First-principles data

DFT-r2SCAN run on rhombohedral In3 Mg1 Pd3 (R3̄m) finished: Pd 4d partial density of states at the Fermi level per eV per Pd atom = 0.23, In 5s partial density of states at the Fermi level per eV per In atom = 0.090, In 5p partial density of states at the Fermi level per eV per In atom = 0.46
DFT-r2SCAN run on tetragonal Pd5 Se1 Tl1 (P4/mmm) finished: D(EF) = 0.45 per eV per atom
r²SCAN + SOC run on orthorhombic Ba4 Lu6 O13 (Iba2) finished: valence-band spin splitting Δv = 7 meV, spin-splitting parameter α of the valence band = 0.17 eV Å, spin-orbit-induced spin splitting in the conduction band = 0.00 meV
DFT-HSE06 run on trigonal Cd1 Eu2 Ge2 Zn1 (P3m1) finished: theoretical band gap = 0.00 eV
DFT-r2SCAN run on orthorhombic barium chromate (Cmcm) finished: mean Bader atomic volume of barium = 24.9 Å3, mean Bader atomic volume of chromium = 7.2 Å3, mean Bader atomic volume of oxygen = 18.7 Å3
DFT-r2SCAN run on SrIrAs (P213) finished: formation energy = -0.90 eV/atom
r²SCAN+U run on trigonal Ba1 Br6 Ce1 Li1 (P3̄1c) finished: net spin moment = 0.11 μ_B/atom
DFT-r2SCAN run on Y2CuO4 (I4/mmm) finished: B0 = 161 GPa
r²SCAN+U run on KCrP4O12 (C2/m) finished: magnetic polarization J = 0.13 T
DFT-r2SCAN run on hexagonal Ni3 Pt1 (P6₃/mmc) finished: C_abs/V of a small sphere in water (400–700 nm) = 15 μm²/μm³, C_abs/V of a small sphere in water (700–1350 nm) = 3.3 μm²/μm³
r²SCAN+rVV10 run on orthorhombic P2 Sr2 Zn1 (Ibam) finished: hole effective mass along [010] = 0.41 m_e, hole effective mass along c = 1.0 m_e, effective hole mass parallel to a = 1.4 m_e
r²SCAN+rVV10 run on rhombohedral Cs2 F1 H1 (R3̄m) finished: average volume per atom = 28.4 Å^3/atom
DFT-r2SCAN run on hexagonal In2 Mg4 Ni1 Pt1 (P6̄m2) finished: 3d orbital population per Ni atom (occupied states) = 9.0, band center ε_3d − EF of occupied Ni states = -1.46 eV, 5d orbital population per Pt atom (occupied states) = 9.2, band center ε_5d − EF of occupied Pt states = -3.55 eV, 5s orbital population per In atom (occupied states) = 1.5, band center ε_5s − EF of occupied In states = -5.85 eV
r²SCAN+rVV10 run on hexagonal Bi5 La3 Y1 (P6₃/mcm) finished: La 5d partial density of states at the Fermi level per eV per La atom = 0.18, La 4f partial density of states at the Fermi level per eV per La atom = 0.086, Y 4d partial density of states at the Fermi level per eV per Y atom = 0.28, Bi 6s partial density of states at the Fermi level per eV per Bi atom = 0.012, Bi 6p partial density of states at the Fermi level per eV per Bi atom = 0.41
DFT-r2SCAN run on tetragonal Hf1 Pd7 Sb2 (I4/mmm) finished: theoretical band gap = 0.00 eV
DFT-r2SCAN run on Y2MnGe3 (Pmm2) finished: average volume per atom = 20.9 Å^3/atom